Simulation summary

La-doped m-HfO₂ (P21/c, 6.25% cation substitution, 1.56% of O sites vacant for charge compensation, dopants filling successive cation planes normal to the polar-phase c axis), no external stress, supercell composition Hf₃₀La₂O₆₃; r²SCAN (remark: not checked against measurements); energy difference from the polar Pca2_1 phase, E − E(Pca2_1) -30.6 meV per formula unit
tetragonal (P42/nmc) phase of Hf₀.₅Zr₀.₅O₂ with cation-site Gd on 6.25% of cation sites and anion-site F on 3.12% of anion sites, unstressed, disorder represented by a single Hf₁₅Zr₁₅Gd₂O₆₂F₂ quasirandom cell; HSE06 on r2SCAN+rVV10 geometries (remark: the same calculation in r2SCAN+rVV10 missed its lab check); energy difference from the polar Pca2_1 phase, E − E(Pca2_1) 45.5 meV per formula unit
monoclinic (P21/c) Hf0.5Zr0.5O2 with Sb on 6.25% of the cation sites and compensating vacancies on 1.56% of the O sites, stress-free, one quasi-random Hf15Zr15Sb2O63 cell; r²SCAN (remark: not checked against measurements); energy difference from the polar Pca2_1 phase, E − E(Pca2_1) -37.0 meV per formula unit
tetragonal (P42/nmc) ZrO₂ co-doped with 3.12 at.% Y and 3.12 at.% Ta (cation basis), unstressed, disorder represented by a single Zr₃₀YTaO₆₄ quasirandom cell; LDA (remark: the same calculation in r2SCAN+rVV10 missed its lab check); energy difference from the polar Pca2_1 phase, E − E(Pca2_1) 8.3 meV per formula unit
antipolar orthorhombic HfO₂ (space group Pbca) with substitutional tin at 3.12% of cation sites and charge-uncompensated vacancies at 3.12% of O sites, unstressed, disorder represented by a single Hf₃₁SnO₆₂ quasirandom cell; LDA (remark: not checked against measurements); energy difference from the polar Pca2_1 phase, E − E(Pca2_1) -9.6 meV per formula unit
P21/c monoclinic phase of ZrO₂ with Ce dopants occupying 9.38% of cation sites, unstressed, disorder represented by a single Zr₂₉Ce₃O₆₄ quasirandom cell; PBEsol (remark: not checked against measurements); energy difference from the polar Pca2_1 phase, E − E(Pca2_1) -33.0 meV per formula unit
In-Ta co-doped Pbcn HfO₂ (6.25 cat.% In, 6.25 cat.% Ta), unstressed, disorder represented by a single Hf₂₈In₂Ta₂O₆₄ quasirandom cell; HSE06 on r2SCAN+rVV10 geometries (remark: not checked against measurements); energy difference from the polar Pca2_1 phase, E − E(Pca2_1) -23.1 meV per formula unit
P21/c monoclinic phase of HfO₂ with Te dopants occupying 12.5% of cation sites, unstressed, disorder represented by a single Hf₂₈Te₄O₆₄ quasirandom cell; HSE06 on r2SCAN+rVV10 geometries (remark: not checked against measurements); energy difference from the polar Pca2_1 phase, E − E(Pca2_1) -73.6 meV per formula unit
monoclinic ZrO₂ (P21/c) alloyed with Sc and Nb at 12.5% and 12.5% of the metal sites, respectively, unstressed, disorder represented by a single Zr₂₄Sc₄Nb₄O₆₄ quasirandom cell; PBEsol (remark: not checked against measurements); energy difference from the polar Pca2_1 phase, E − E(Pca2_1) -53.4 meV per formula unit
monoclinic (P21/c) HfO2 with Sn on 3.12% of the cation sites, stress-free, one quasi-random Hf31SnO64 cell; HSE06 on r2SCAN+rVV10 geometries (remark: not checked against measurements); energy difference from the polar Pca2_1 phase, E − E(Pca2_1) -67.3 meV per formula unit
monoclinic Hf₀.₅Zr₀.₅O₂ (P21/c) alloyed with Sc and Ta at 12.5% and 12.5% of the metal sites, respectively, unstressed, disorder represented by a single Hf₁₂Zr₁₂Sc₄Ta₄O₆₄ quasirandom cell; PBEsol (remark: not checked against measurements); energy difference from the polar Pca2_1 phase, E − E(Pca2_1) -58.1 meV per formula unit
tetragonal Hf₀.₅Zr₀.₅O₂ in P42/nmc with Ga at 6.25% and Sc at 6.25% of the cation sites and O vacancies at 3.12% of the O sites for charge neutrality, unstressed, disorder represented by a single Hf₁₄Zr₁₄Ga₂Sc₂O₆₂ quasirandom cell; r²SCAN (remark: the same calculation in r2SCAN+rVV10 missed its lab check; a more distorted form of the stress-free polar phase is lower); energy difference from the polar Pca2_1 phase, E − E(Pca2_1) -11.9 meV per formula unit
tetragonal (P42/nmc) ZrO₂ co-doped with 12.5 at.% In and 12.5 at.% Ta (cation basis), unstressed, disorder represented by a single Zr₂₄In₄Ta₄O₆₄ quasirandom cell; PBEsol (remark: the same calculation in r2SCAN+rVV10 missed its lab check); energy difference from the polar Pca2_1 phase, E − E(Pca2_1) 27.0 meV per formula unit
Be-substituted m-phase ZrO₂ (P21/c) with a Be cation fraction of 6.25% and a compensating O-vacancy fraction of 3.12%, unstressed, disorder represented by a single Zr₃₀Be₂O₆₂ quasirandom cell; PBEsol (remark: not checked against measurements); energy difference from the polar Pca2_1 phase, E − E(Pca2_1) -58.6 meV per formula unit
antipolar orthorhombic Pbca ZrO₂ with a silicon cation fraction of 3.12%, unstressed, disorder represented by a single Zr₃₁SiO₆₄ quasirandom cell; r²SCAN (remark: not checked against measurements); energy difference from the polar Pca2_1 phase, E − E(Pca2_1) 5.0 meV per formula unit
vacancy-compensated antipolar Pbca-ZrO₂ (12.5 cation% Gd, 6.25 cation% Ge, 3.12% of O sites vacant), unstressed, disorder represented by a single Zr₂₆Gd₄Ge₂O₆₂ quasirandom cell; r²SCAN (remark: not checked against measurements; the polar phase is strongly distorted); energy difference from the polar Pca2_1 phase, E − E(Pca2_1) 8.1 meV per formula unit
Ga,Ta co-doped antipolar orthorhombic Pbca Hf₀.₅Zr₀.₅O₂ with 3.12% Ga and 3.12% Ta on the cation sites, unstressed, disorder represented by a single Hf₁₅Zr₁₅GaTaO₆₄ quasirandom cell; HSE06 on r2SCAN+rVV10 geometries (remark: not checked against measurements); energy difference from the polar Pca2_1 phase, E − E(Pca2_1) -4.4 meV per formula unit
Sc,Nb co-doped antipolar orthorhombic Pbca HfO₂ with 6.25% Sc and 6.25% Nb on the cation sites, unstressed, disorder represented by a single Hf₂₈Sc₂Nb₂O₆₄ quasirandom cell; PBEsol (remark: not checked against measurements); energy difference from the polar Pca2_1 phase, E − E(Pca2_1) -14.0 meV per formula unit
P42/nmc tetragonal Hf₀.₅Zr₀.₅O₂, Nd on 18.8% of cation sites, compensating O vacancies on 4.69% of O sites, unstressed, disorder represented by a single Hf₁₃Zr₁₃Nd₆O₆₁ quasirandom cell; HSE06 on r2SCAN+rVV10 geometries (remark: the same calculation in r2SCAN+rVV10 missed its lab check; the polar phase is strongly distorted; the tetragonal cell is distorted, and is tetragonal only on average; nearer to cubic than to tetragonal); energy difference from the polar Pca2_1 phase, E − E(Pca2_1) -46.6 meV per formula unit
La,Mo co-doped antipolar orthorhombic Pbca HfO₂ with 6.25% La and 3.12% Mo on the cation sites, unstressed, disorder represented by a single Hf₂₉La₂MoO₆₄ quasirandom cell; r²SCAN (remark: not checked against measurements); energy difference from the polar Pca2_1 phase, E − E(Pca2_1) -13.6 meV per formula unit
titanium-doped o-Hf₀.₅Zr₀.₅O₂ (Pbcn), dopant content 18.8% of cation sites, unstressed, disorder represented by a single Hf₁₃Zr₁₃Ti₆O₆₄ quasirandom cell; r²SCAN (remark: not checked against measurements); energy difference from the polar Pca2_1 phase, E − E(Pca2_1) -9.5 meV per formula unit
tetragonal HfO₂ in P42/nmc with Al at 3.12% and Gd at 3.12% of the cation sites and O vacancies at 1.56% of the O sites for charge neutrality, unstressed, disorder represented by a single Hf₃₀AlGdO₆₃ quasirandom cell; HSE06 on r2SCAN+rVV10 geometries (remark: the same calculation in r2SCAN+rVV10 missed its lab check; the tetragonal cell is distorted, and is tetragonal only on average); energy difference from the polar Pca2_1 phase, E − E(Pca2_1) 16.2 meV per formula unit
P21/c monoclinic phase of Hf₀.₅Zr₀.₅O₂ with Ce dopants occupying 6.25% of cation sites, unstressed, disorder represented by a single Hf₁₅Zr₁₅Ce₂O₆₄ quasirandom cell; r2SCAN+rVV10 (remark: not checked against measurements); energy difference from the polar Pca2_1 phase, E − E(Pca2_1) -23.9 meV per formula unit
Ca,Ta co-doped antipolar orthorhombic Pbca ZrO₂ with 3.12% Ca and 6.25% Ta on the cation sites, unstressed, disorder represented by a single Zr₂₉Ta₂CaO₆₄ quasirandom cell; r2SCAN+rVV10 (remark: not checked against measurements); energy difference from the polar Pca2_1 phase, E − E(Pca2_1) -14.3 meV per formula unit
HfO₂ in the monoclinic P21/c phase with cation-site fractions of 6.25% Gd and 3.12% Si and a compensating O-site vacancy fraction of 1.56%, unstressed, disorder represented by a single Hf₂₉Gd₂SiO₆₃ quasirandom cell; r²SCAN (remark: not checked against measurements); energy difference from the polar Pca2_1 phase, E − E(Pca2_1) -47.3 meV per formula unit
Y-doped m-ZrO₂ (P21/c, 12.5% cation substitution, 3.12% of O sites vacant for charge compensation, dopants filling successive cation planes normal to the polar-phase c axis), no external stress, supercell composition Zr₂₈Y₄O₆₂; r2SCAN+rVV10 (remark: not checked against measurements; the polar phase is strongly distorted); energy difference from the polar Pca2_1 phase, E − E(Pca2_1) -2.9 meV per formula unit
tetragonal ZrO₂ in P42/nmc with Al at 6.25% and Y at 6.25% of the cation sites and O vacancies at 3.12% of the O sites for charge neutrality, unstressed, disorder represented by a single Zr₂₈Al₂Y₂O₆₂ quasirandom cell; HSE06 on r2SCAN+rVV10 geometries (remark: the same calculation in r2SCAN+rVV10 missed its lab check; a more distorted form of the stress-free polar phase is lower); energy difference from the polar Pca2_1 phase, E − E(Pca2_1) -48.3 meV per formula unit
monoclinic P21/c phase of ZrO₂ with 12.5% of its cations replaced by Ge plane by plane in adjacent cation planes normal to a of the polar phase, no external stress, supercell composition Zr₂₈Ge₄O₆₄; HSE06 on r2SCAN+rVV10 geometries (remark: not checked against measurements); energy difference from the polar Pca2_1 phase, E − E(Pca2_1) -42.6 meV per formula unit
aluminum-doped tetragonal HfO₂ (P42/nmc) with a dopant cation fraction of 12.5%, compensating oxygen vacancies at a site fraction of 3.12% and the dopants filling neighboring cation planes one by one along the polar phase's c direction, no external stress, supercell composition Hf₂₈Al₄O₆₂; r²SCAN (remark: the same calculation in r2SCAN+rVV10 missed its lab check; the tetragonal cell is distorted, and is tetragonal only on average); energy difference from the polar Pca2_1 phase, E − E(Pca2_1) 2.2 meV per formula unit
Hf₀.₅Zr₀.₅O₂ in the monoclinic P21/c phase with cation-site fractions of 3.12% Al and 3.12% Ga and a compensating O-site vacancy fraction of 1.56%, unstressed, disorder represented by a single Hf₁₅Zr₁₅AlGaO₆₃ quasirandom cell; r2SCAN+rVV10 (remark: not checked against measurements); energy difference from the polar Pca2_1 phase, E − E(Pca2_1) -36.7 meV per formula unit
Fe-substituted m-phase ZrO₂ (P21/c) with a Fe cation fraction of 12.5% and a compensating O-vacancy fraction of 3.12%, unstressed, disorder represented by a single Zr₂₈Fe₄O₆₂ quasirandom cell; HSE06 on r2SCAN+rVV10 geometries (remark: not checked against measurements); energy difference from the polar Pca2_1 phase, E − E(Pca2_1) -44.4 meV per formula unit
tetragonal Hf₀.₅Zr₀.₅O₂ in P42/nmc with La at 6.25% and Ga at 6.25% of the cation sites and O vacancies at 3.12% of the O sites for charge neutrality, unstressed, disorder represented by a single Hf₁₄Zr₁₄La₂Ga₂O₆₂ quasirandom cell; HSE06 on r2SCAN+rVV10 geometries (remark: the same calculation in r2SCAN+rVV10 missed its lab check); energy difference from the polar Pca2_1 phase, E − E(Pca2_1) -26.5 meV per formula unit